Computed values

Formula & Space group & System & Theory & Remark & Result \\
\hline
Ga$_{4}$PAs$_{3}$ & P3m1 & P$_{As}^{×}$ center (site 2 of 6), 48-atom cell & DFT (r2SCAN) & - & mean outward NN displacement Δr around the defect -0.064 angstrom; maximum atomic displacement in the host lattice 0.071 angstrom \\
Mn$_{6}$CN$_{2}$ & P-31m & S$_{N}$ center, 1 in 6 & r2SCAN+rVV10 & - & substitution energy E$_{sub}$ 1.24 eV \\
ZrHf$_{3}$S$_{2}$Se$_{6}$ & P3m1 & N$_{S}$ center (site 1 of 2), 1 in 8 & DFT (PBEsol) & doubtful: it includes the strain energy of another functional's geometry & substitution energy E$_{sub}$ 1.00 eV \\
V$_{2}$ScB$_{6}$(10-10) & P6/mmm & 13.6 Å film & DFT (r2SCAN) & - & specific surface energy 4.04 J/m² \\
In4Al3P2As5 & Cm & Ge substituting for P (next to 4 In), 1 in 6 & DFT (r2SCAN) & - & lattice parameter a 7.176 angstrom; b 4.142 angstrom; c 24.00 angstrom; ⟨d$_{NN}$⟩ (dopant site, 4-fold coordination) 2.580 angstrom; volume change per atom 0.493 % \\
Bi$_{2}$TiHf$_{3}$P$_{2}$ & P3m1 & - & DFT (PBEsol) & - & incompressibility 120 GPa \\
In3Al3N2As4 & P3m1 & neutral Al vacancy (site 1 of 3), 36-atom cell, from the pure elements & DFT (r2SCAN) & - & ΔE$_{f}$ 3.86 eV \\
Mo$_{2}$ZrO$_{8}$ & P-3m1 & Pd$_{Mo}$ center, 25% Pd & HSE06+D3 & doubtful: two programs disagree under rVV10 & lattice parameter a 5.817 angstrom; c 6.260 angstrom; volume change per atom 1.278 % \\
CaLa2Ni2 & Cmmm & (100) surface, 8.3 Å film & r2SCAN+rVV10 & - & work function φ 2.42 eV \\
BiPb$_{3}$Pt & P4$_{2}$/mnm & - & DFT (r2SCAN) & - & average DOS within approximately ±0.4 eV of the Fermi level 0.415 states/eV per atom \\
chalcopyrite AlAgS$_{2}$ & I-42d & Ru$_{Al}$ center, 1 in 10 & HLE16 & - & calculated occupied-unoccupied gap 0.288 eV \\
CaO$_{2}$(010) & C2/c & 5.3 Å film & DFT (PBEsol) & - & E$_{vac}$ − E$_{CBM}$ 1.34 eV \\
BiSn$_{4}$In$_{4}$Sb$_{3}$ & P3m1 & - & DFT (PBEsol) & - & heat of formation 0.00 eV atom⁻¹ \\
scheelite VScO$_{4}$(001) & - & 10.5 Å film & DFT (PBEsol) & - & E$_{vac}$ − E$_{CBM}$ 5.35 eV \\
Sn$_{3}$NbS$_{8}$ & P3m1 & - & rev-vdW-DF2 & - & average DOS within approximately ±0.4 eV of the Fermi level 0.206 states/eV per atom \\
CoMgB(100) & P4/nmm & 10.5 Å film & DFT (PBEsol) & - & average DOS within approximately ±0.2 eV of the Fermi level 0.273 states/eV per atom \\
TaLaSi$_{3}$ & - & slab model of the (11-20) surface, about 9 Å thick (on the ordered crystal's own axes) & N12 & - & work function φ 4.10 eV \\
SeO$_{2}$ & Pmc2$_{1}$ & - & r2SCAN+D3(BJ) & - & calculated widest band gap in the vicinity of the Fermi level 4.165 eV; calculated occupied-unoccupied gap 4.165 eV \\
Sr3Pt7Au2 & C2/m & Cd substituting for Au, 1 in 6 & HISS & - & average DOS within approximately ±0.4 eV of the Fermi level 0.383 states/eV per atom \\
GaPdY & Pnma & - & DFT (PBEsol) & - & heat of formation -0.93 eV atom⁻¹ \\
AlCd$_{2}$AgTe$_{4}$ & I-42m & P$_{Te}$ center, 1 in 16 & DFT (PBEsol) & - & calculated widest band gap in the vicinity of the Fermi level 0.887 eV; calculated occupied-unoccupied gap 0.000 eV \\
Bi$_{2}$La$_{2}$O$_{4}$IBr$_{3}$ & I4mm & - & rev-vdW-DF2 & - & photon energy at which the absorption coefficient reaches 10 μm⁻¹ 3.396 eV; reflectivity R(λ = 589 nm) 21.73 %; refractive index at a wavelength of 589 nm 2.747; Im(ñ) at 589 nm 0.004; refractive index at a wavelength of 193 nm 1.748; Im(ñ) at 193 nm 1.653 \\
Nb2V2CN3 & P3m1 & - & SevenNet-l3i5 (machine-learned potential) & - & Voigt–Reuss–Hill shear modulus 99.62 GPa; polycrystalline Young's modulus (Hill) 270.3 GPa; C$_{11}$ 448.8 GPa; C$_{12}$ 245.9 GPa; C$_{13}$ 221.9 GPa; C$_{33}$ 565.4 GPa \\
InAlSe2 & Cc & S substituting for Se (site 2 of 2), 1 in 16 & DFT-LDA & doubtful: it includes the strain energy of another functional's geometry & substitution energy E$_{sub}$ -0.47 eV \\